r2SCAN+rVV10 predicts that Sr3In2As4 (C2/c) has a bulk-to-shear modulus ratio of 1.79, a longitudinal sound velocity of 3.98 km s⁻¹, a S-wave velocity V$_S$ of 2.25 km s⁻¹, a mean sound speed of 2.50 km s⁻¹, a Debye temperature of 243 K and a minimum phonon thermal conductivity of 0.50 W/(m K).
r2SCAN gives SrTcF$_6$ (#166) a per-atom electron population of the occupied Tc(4d) states of 4.5, a centroid of the occupied Tc 4d PDOS (E$_{VBM}$ = 0) of -3.32 eV, a per-atom electron population of the occupied F(2p) states of 5.6 and a centroid of the occupied F 2p PDOS (E$_{VBM}$ = 0) of -4.15 eV.
r2SCAN gives CaY (#164) a Ca 3d PDOS at E$_F$ (states/eV/Ca atom) of 0.51 and an Y 4d PDOS at E$_F$ (states/eV/Y atom) of 0.81.
r2SCAN predicts that ZrPd2Pt (Cmcm) has a plasma energy of 3.33 eV, a r.m.s. Fermi speed of 4.95 ×10⁵ m/s, a resistivity–mean free path product (ρλ) of 25.5 ×10⁻¹⁶ Ω m², a lowest Drude plasma frequency of 2.80 eV, a largest principal plasma frequency of 3.91 eV and a ρλ product along the best axis of 16.3 ×10⁻¹⁶ Ω m².